transition-state theory on r2SCAN+rVV10 run on single W adatom on Pt(1 ML, pseudomorphic)/Ir(111) (remark: not checked against measurements; the added element's arrangement is assumed; the prefactor is assumed, and may be tenfold off) finished: rate per path of hopping in the easiest direction (25 °C) = 6.4e+07 s⁻¹, rate per path of hopping in the easiest direction (100 °C) = 8.1e+08 s⁻¹, rate per path of hopping in the easiest direction (250 °C) = 1.6e+10 s⁻¹, rate per path of hopping in the easiest direction (400 °C) = 8.7e+10 s⁻¹
harmonic transition-state theory on r2SCAN+rVV10//rev-vdW-DF2 run on HCOOH* dissociation to HCOO* and H* on the Rh(111) surface with 1.9 preadsorbed EtCp ligands per nm², 1.57 nm² cell (remark: the same calculation in rev-vdW-DF2 missed its lab check on clean surfaces' barriers; the slab's lower magnetic state isn't used) finished: log10 of the forward rate constant in s⁻¹ (200 °C) = 13.0, log10 of the forward rate constant in s⁻¹ (300 °C) = 13.1, log10 of the forward rate constant in s⁻¹ (400 °C) = 13.1, log10 of the backward rate constant in s⁻¹ (300 °C, per site at unit coverages) = 5.2
PBEsol on rescaled r2SCAN geometries run on Mo (Im-3m), Al-Cl pair (Al on Mo's site and Cl on Mo's site), 108-site supercell, 3.07 Å apart, on lattice sites 2.73 Å apart, sharing no host neighbours (remark: the same calculation in r2SCAN missed its lab check on indium's pairs in Cu and Ag; may not be converged with the k-mesh) finished: binding energy (positive if they attract) = -0.059 eV
G0W0@ωB97X-D3(BJ)//ωB97X-D3(BJ) run on gaseous CFClI, name: chlorofluoroiodomethyl radical (remark: not checked against measurements) finished: binding energy of occupied level 1 (counted from the highest, with levels of like energy grouped) = 8.9 eV, binding energy of occupied level 2 (counted from the highest, with levels of like energy grouped) = 10.5 eV, binding energy of occupied level 3 (counted from the highest, with levels of like energy grouped) = 11.0 eV, binding energy of occupied level 4 (counted from the highest, with levels of like energy grouped) = 12.7 eV, binding energy of occupied level 5 (counted from the highest, with levels of like energy grouped) = 13.0 eV, binding energy of occupied level 6 (counted from the highest, with levels of like energy grouped) = 13.6 eV
HSE06 on r2SCAN geometries run on amorphous multicomponent oxide with In, Ga and Zn cations in a mole ratio of 2:3:1, O atom (bonded to 1 In and 2 Ga; 3.58 Å from the defect) at interstitial H (charge -1; as a hydroxyl; nearest metals Ga at 2.4 Å, Ga at 2.5 Å, In at 2.6 Å, Ga at 2.7 Å and In at 2.9 Å) (remark: such values missed their lab check; a learned potential made the glass; it may ionize in a larger cell; metals trap two of the electrons, and in HSE06 such forms are almost never as stable as charge +1) finished: quadrupole coupling C_Q of ¹⁷O = 4.58 MHz
HSE06-D3(BJ)//r2SCAN+rVV10 run on clean InAs(110), reaction Zn(CH3)2(g) → ZnCH3* + CH3* (dissociative adsorption; ZnCH3 goes to the As atom and CH3 to the In atom) at two bonded surface atoms (bare In and bare As), 1.57 nm² cell (remark: r2SCAN+rVV10 missed its lab check on barriers) finished: activation barrier (from the adsorbed state) = 0.46 eV, transition-state energy (relative to the separated reactants) = -0.48 eV, reverse barrier = 0.80 eV, overall barrier (largest rise from any state to a later one) = 0.46 eV
r2SCAN+rVV10 with HSE06 band edges run on Mg₃CdTe₄ (P-43m), Nᵢ defect, an ordered alloy, in the growth that favours it most, with chemical potentials relative to the elements of -1.03 eV for N (remark: a lower state may be missing; not checked against measurements) finished: formation energy with Fermi level at valence band top (charge +3) = 3.67 eV, formation energy with Fermi level at valence band top (charge +2) = 3.10 eV, formation energy with Fermi level at valence band top (charge +1) = 3.10 eV, formation energy with Fermi level at valence band top (charge 0) = 3.84 eV, formation energy with Fermi level at valence band top (charge -1) = 5.13 eV, formation energy with Fermi level at valence band top (charge -2) = 7.84 eV
a mean-field microkinetic model on r2SCAN+rVV10//rev-vdW-DF2 (worse than guessing on published processes) run on thermal ALD of ZrSi2 on Si-terminated ZrSi2(021) (axes c < a < b) from Zr(N(CH3)2)4, then Si2Cl6, then H2, doses: 10 Pa for 2 s then 100 Pa for 10 s then 100 Pa for 10 s, with 5 s purges (remark: this model missed its lab check; growth from the precursor alone may be false; the model has no sink for the precursor's carbon, so any that stays limits growth; no growth of ZrSi2, with solid Si3N4 favoured; that may be false, as this functional puts deposition too far uphill) finished: net Si growth per cycle (100 °C) = 0.00 atoms/nm², net Zr growth per cycle (100 °C) = 0.00 atoms/nm²
DFT-HSE06 run on rock-salt magnesium oxide, Ga_Mg-Ga_Mg pair, charge -1, spin 1/2, about C2h symmetry, nucleus: O with 5 Mg at 2.07 to 2.14 Å and 1 Ga at 2.16 Å, 2.16 Å from the atom with the most spin, mean of 2 alike (remark: this charge is never the stable one) finished: net p spin on the atom (in its PAW sphere) = 0.028 electrons
LAK on r2SCAN geometries run on amorphous gallium zinc oxide with an atomic Ga:Zn ratio of 1:1, Ga atom (neighbours O at 1.84, 1.84, 1.85 and 1.85 Å; nearest metal Zn at 2.89 Å; 4.41 Å from the defect) at an O vacancy holding one H (charge 0; as H on metal; the missing O was bonded to 1 Ga and 3 Zn; nearest metals Zn at 1.7 Å, Zn at 2.0 Å, Ga at 2.2 Å, Zn at 2.7 Å and Zn at 3.0 Å) (remark: not checked against measurements; a learned potential made the glass; it may ionize in a larger cell; the isotropic part lacks core polarization; this form is never the stable one in HSE06) finished: isotropic ⁶⁹Ga hyperfine coupling = 62.4 MHz, principal ⁶⁹Ga hyperfine value (smallest in size) = 60.1 MHz, principal ⁶⁹Ga hyperfine value (middle in size) = 60.7 MHz, principal ⁶⁹Ga hyperfine value (largest in size) = 66.3 MHz
r2SCAN ΔSCF run on amorphous multicomponent oxide with In, Ga and Zn cations in a mole ratio of 4:1:1, Zn atom (with a share of the trapped electrons; neighbours O at 1.98, 2.04 and 2.05 Å; nearest metal Ga at 2.44 Å; 3.76 Å from the defect) at interstitial H (charge -1; as a hydroxyl; nearest metals Zn at 2.4 Å, In at 2.7 Å, In at 3.1 Å, Ga at 3.1 Å and Ga at 3.2 Å) (remark: not checked against measurements; a learned potential made the glass; it may ionize in a larger cell; metals trap two of the electrons, and in HSE06 such forms are almost never as stable as charge +1; includes a lasting rearrangement of the glass; without the cell's charged background, about 0.2 eV higher per unit of positive charge) finished: core-level Zn 2p binding-energy shift (relative to its element's mean in the defect-free film) = -0.37 eV
DD-r2SCAN run on wurtzite AlN (P63mc), C on N's site next to S on N's site, in its lowest form at each charge (remark: its two charges lie on unlike sites or axes; not checked against measurements) finished: transition level above valence band (+1/0) = 1.92 eV, pressure coefficient of the transition level's height above the valence band (+1/0) = 3 meV/GPa, pressure coefficient of the transition level's depth below the conduction band (+1/0) = 41 meV/GPa
PBEsol on HSE06 geometries run on SiO₂/Si(110) stack, interstitial O (charge 0; 2.0 Å into the Si from the interface; nearest its centre are O at 0.0 Å, Si at 1.6 Å and Si at 1.6 Å) in a stack (remark: atoms' shifts narrowly missed their lab check; one small model of the interface) finished: initial-state O 1s binding-energy shift caused by the defect (one atom 3.9 Å from the defect's centre) = 0.03 eV, initial-state Si 2p binding-energy shift caused by the defect (one atom 4.0 Å from the defect's centre) = 0.03 eV, initial-state O 1s binding-energy shift caused by the defect (one atom 4.0 Å from the defect's centre) = 0.05 eV
ωB97M-V//ωB97X-D3(BJ) run on gas-phase dissociative electron attachment e⁻ + AlMe2(hmds) → AlMe2⁻ + hmds, hmds: bis(trimethylsilyl)amido (remark: not checked against measurements) finished: thermochemical threshold energy at 0 K = 4.05 eV
DFT (LDA) run on Ruddlesden-Popper-type Ca₄Hf₃O₁₀, (001) film at 0% biaxial strain, space group P21/c (remark: not checked against measurements; the Ruddlesden-Popper cell can't hold tilts that may lower it) finished: calculated band gap = 4.5 eV
r2SCAN-D4/SMD//B3LYP-D4 run on the aqueous cleavage of the Si-N bond of Si(OH)3-NH2 (a cluster model of silicon nitride) by OH⁻, 2 further explicit waters, etchant at 1 mol/L, associative path (remark: this method missed its lab check) finished: Gibbs energy of the reactant complex relative to the separated reactants (25 °C) = -11.4 kJ/mol, Gibbs energy of the first transition state relative to the separated reactants (Si-O forms, 25 °C) = 34.7 kJ/mol, Gibbs energy of the first intermediate relative to the separated reactants (adduct, 25 °C) = 7.7 kJ/mol, Gibbs energy of the second transition state relative to the separated reactants (H transfer, 25 °C) = 13.3 kJ/mol, Gibbs energy of the second intermediate relative to the separated reactants (adduct, 25 °C) = -6.5 kJ/mol, Gibbs energy of the third transition state relative to the separated reactants (H transfer, 25 °C) = -6.9 kJ/mol